Calculated properties

## MnNiFe6Co6 [Amm2]
r2SCAN meta-GGA results
V/N: 11.5 A^3/atom

## GeBi$_{4}$Te$_{7}$ [#164], niobium dopant on a bismuth site (site 2 of 2), 1-in-12 replacement
HISS results
calculated maximum gap around the Fermi energy: 0.407 eV
calculated HOMO-LUMO energy gap ΔE$_{HL}$: 0.000 eV
total spin moment m$_{s}$ of the cell: 2 μB
maximum local spin moment: 1.795 μB
experiment: undoped GeBi4Te7 (P-3m1): band gap 0.21 eV (electrical resistivity)

## Ti$_{2}$NbIn [#123]
r2SCAN+SOC results
V/N: 18.3 A^3/atom

## HfTiGe [#129], neutral germanium-site vacancy, calculated in a cell of 24 atoms
HSE06 hybrid DFT results
DOS within ~0.4 eV of E$_{F}$: 0.622 states/eV per atom

## HfTi$_{2}$N [#65], chromium dopant on a titanium site, 1-in-18 replacement
r2SCAN meta-GGA results
DOS within ~0.4 eV of E$_{F}$: 0.501 states/eV per atom

## Pt2AuGa2 [P4/mbm], (100) surface, 7.4 Å film
DFT (PBEsol) results
DOS within ~0.2 eV of E$_{F}$: 0.339 states/eV per atom

## Ti$_{2}$TaNbN$_{4}$ [#139], sulfur dopant on a nitrogen site (next to 1 Nb, 1 Ta and 4 Ti), 1-in-20 replacement
HSE06 hybrid DFT results
DOS within ~0.4 eV of E$_{F}$: 0.317 states/eV per atom

## Cd$_{5}$ZnTe$_{6}$ [#146], antimony dopant on a tellurium site (site 3 of 4), 1-in-12 replacement
B3LYP results
remark: doubtful: the k-mesh, or the interpolation on it, may be too coarse
calculated maximum gap around the Fermi energy: 1.053 eV

## ZrRuFeSn [#216], neutral tin-site vacancy, 32-atom host supercell, chemical potentials taken from the elemental phases
DFT-LDA results
remark: doubtful: it includes the strain energy of another functional's geometry
defect formation enthalpy ΔH$_{f}$: 5.86 eV

## BaMnRuP$_{2}$ [#119]
DFT (PBEsol) results
total magnetic moment per atom: 0.31 μB per atom

## HfNb$_{2}$Sb [#63]
DFT (PBEsol) results
E$_{f}$: -0.31 eV per atom

## Sc$_{2}$InSe(11-20) surface [#194], 7.3 Å thick film
DFT (PBEsol) results
DOS within ~0.2 eV of E$_{F}$: 0.823 states/eV per atom

## Ru$_{2}$Ni$_{3}$Pt$_{5}$Pd$_{2}$ [#44]
DFT (PBEsol) results
E$_{f}$: -0.01 eV per atom

## ω-titanium
r2SCAN+rVV10 results
DOS within ~0.2 eV of E$_{F}$: 0.832 states/eV per atom
average v$_{F}$: 2.265 10⁵ m/s

## CaLa$_{2}$Zn(0 0 1) surface [#71], 12.3 Å thick film
HSE03 results
work function: 2.55 eV

## AuCu$_{2}$Sn$_{3}$ [#164], aluminum dopant on a tin site (site 2 of 3), 1-in-18 replacement
r2SCAN meta-GGA results
a: 4.187 Å
lattice parameter c: 15.60 Å
mean dopant-site bond length (CN = 6): 2.665 Å
per-atom volume change ΔV/V$_{0}$: -1.215 %